DFT results

Compound & Space group & System & Functional & Remark & Result \\
\hline
wurtzite AlN & P6$_3$mc, no. 186 & point defect Na$_{\mathrm{Al}}$, charge +1, spin 3/2, about C3v symmetry, nucleus: N with 4 Al at 1.88 to 1.90 Å, 5.12 Å from the atom with the most spin, mean of 3 alike & r2SCAN on HSE06 geometries & - & ¹⁴N nuclear quadrupole coupling constant 0.08 MHz; net spin within the atom's Voronoi cell 0.026 electrons \\
h-BN & P6$_3$/mmc, no. 194 & point defect Be$_{\mathrm{B}}$, at the measured lattice, charge 0, spin 1/2, about C2v symmetry, nucleus: N with 3 B at 1.44 to 1.47 Å, 4.45 Å from the atom with the most spin & PBEsol on HSE06 geometries & the sign means little, as η is near 1 & ¹⁴N nuclear quadrupole coupling constant 0.77 MHz \\